{"formula": "rhombohedral InTe (indium monotelluride)", "sg": "#160", "case": "nanosheet, 1-layer", "xc": "PBE0@PBE", "electron affinity [eV]": 3.3}
{"formula": "tetragonal ordered Al0.5Ga0.5N", "sg": "#115", "case": "(100) facet, 11.0-Å-thick slab", "xc": "r²SCAN+D3(BJ)", "electron affinity [eV]": 3.3}
{"formula": "SnSiC2", "sg": "P3m1", "case": "(11-20) surface, 8.4 Å film", "xc": "HSE06@PBE", "electron affinity [eV]": 4.3}
{"formula": "trigonal AlIn2P2As", "sg": "#156", "case": "(11-20) facet, 6.2-Å-thick slab", "xc": "HSEsol", "electron affinity [eV]": 4.5}